HSE gives a vacancy–H defect pair (Vac_O–H_i) in alpha-quartz germanium dioxide (#152) a metastable double donor level (+1/+2) above E_v of 1.39 eV, a metastable double donor level (+1/+2) below E_c of 4.08 eV, a metastable donor level (0/+1) above E_v of 4.81 eV, a metastable donor level (0/+1) below E_c of 0.65 eV, a metastable acceptor level (-1/0) above E_v of 4.54 eV and a metastable acceptor level (-1/0) below E_c of 0.93 eV.
HSE predicts that a N–N defect pair (N_i–N_i) in 4H-silicon carbide (#186) (remark: the host may rearrange around N_i–N_i(+2)) has a metastable double donor level (+1/+2) above E_v of 2.06 eV and a metastable double donor level (+1/+2) below E_c of 1.08 eV.
HSE gives Be on C's site next to interstitial C in C (Fd-3m) (remark: Be_C–C_i(0) has rearranged away from the named sites) a metastable donor level (0/+1) above E_v of 2.81 eV, a metastable donor level (0/+1) below E_c of 2.50 eV, a metastable acceptor level (-1/0) above E_v of 4.36 eV and a metastable acceptor level (-1/0) below E_c of 0.94 eV.
HSE predicts that C on O's site next to Y on Hf's site in monoclinic HfO2 (P21/c) has a metastable transition level (+3/+4) above E_v of 1.77 eV, a metastable transition level (+3/+4) below E_c of 3.91 eV, a metastable double donor level (+1/+2) above E_v of 3.28 eV, a metastable double donor level (+1/+2) below E_c of 2.41 eV, a metastable donor level (0/+1) above E_v of 2.95 eV and a metastable donor level (0/+1) below E_c of 2.73 eV.
HSE predicts that a Ga–vacancy defect pair (Ga_Sb–Vac_Sb) in gallium antimonide-I (remark: Ga_Sb–v_Sb(-3) can rearrange into a lower defect; the host may rearrange around Ga_Sb–v_Sb(-3); Ga_Sb–v_Sb can rearrange into a lower defect) has a metastable triple acceptor level (-3/-2) above E_v of 0.55 eV and a metastable triple acceptor level (-3/-2) below E_c of 0.21 eV.
HSE predicts that As on the Te site in zinc-blende cadmium telluride (remark: the host may rearrange around As_Te(+1)) has a metastable donor level (0/+1) above E_v of 0.23 eV and a metastable donor level (0/+1) below E_c of 1.28 eV.
r²SCAN predicts that Cl on O's site next to interstitial O in monoclinic ZrO2 (P21/c) (remark: Cl_O–O_i(0) has rearranged away from the named sites) has a metastable donor level (0/+1) above E_v of 1.64 eV and a metastable acceptor level (-1/0) above E_v of 1.04 eV.
HSE predicts that a Ge–Ge defect pair (Ge_Al–Ge_Al) in 2H-aluminum nitride (remark: the host may rearrange around Ge_Al–Ge_Al(-2)) has a metastable double acceptor level (-2/-1) above E_v of 4.76 eV and a metastable double acceptor level (-2/-1) below E_c of 0.84 eV.
HSE gives a C–O defect pair (C_Si–O_i) in beta-silicon nitride (#176) (remark: C_Si–O_i(-4) can rearrange into a lower defect; some electrons of C_Si–O_i(-4) may be the host's own; C_Si–O_i(-4) may not be converged; C_Si–O_i can rearrange into a lower defect) a metastable transition level (-4/-3) above E_v of 4.98 eV and a metastable transition level (-4/-3) below E_c of 0.80 eV.
r²SCAN gives a W–vacancy defect pair (W_In–Vac_In) in bixbyite indium oxide (#206) a metastable double donor level (+1/+2) above E_v of 0.31 eV and a metastable donor level (0/+1) above E_v of 0.39 eV.
PBE0 predicts that a gallium–oxygen divacancy (Vac_Ga–Vac_O) in beta-gallium oxide (remark: v_Ga–v_O can rearrange into a lower defect) has a metastable donor level (0/+1) above E_v of 1.31 eV.
HSE predicts that an Al–N defect pair (Al_Ti–N_O) in anatase (titanium dioxide) (remark: the host may rearrange around Al_Ti–N_O(0)) has a metastable donor level (0/+1) above E_v of 3.19 eV, a metastable donor level (0/+1) below E_c of 0.45 eV, a metastable acceptor level (-1/0) above E_v of 2.03 eV and a metastable acceptor level (-1/0) below E_c of 1.61 eV.